{"formula": "Zr-W-Mo compound ZrWMo", "sg": "Imma", "case": "(100) face", "xc": "r²SCAN", "surface energy [J/m²]": 3.0}
{"formula": "ordered Na1.5Li0.5Mo3Se4(010)", "sg": "P-1", "xc": "r²SCAN", "remark": "may be polar", "surface energy [J/m²]": 0.6}
{"formula": "Rb31SrLaTi7O32(011)", "sg": "P1", "xc": "r²SCAN", "surface energy [J/m²]": 0.4}
{"formula": "monoclinic Cu2SiS3(110)", "xc": "r2SCAN+rVV10", "surface energy [J/m²]": 0.6}
{"formula": "CsNb3O6", "sg": "P63/mcm", "case": "(0001) surface", "xc": "r²SCAN", "surface energy [J/m²]": 0.3}
{"formula": "KLaO(CO3)", "sg": "P-6m2", "case": "(11-20) face", "xc": "GGA-PBEsol", "surface energy [J/m²]": 0.5}
{"formula": "KLa3Te4 (potassium lanthanum telluride)", "sg": "R-3m", "case": "(01-15) face", "xc": "r2SCAN+rVV10", "surface energy [J/m²]": 0.6}
{"formula": "MnNb35N18 (manganese niobium nitride)", "sg": "P1", "case": "(011) face", "xc": "r²SCAN", "surface energy [J/m²]": 2.5}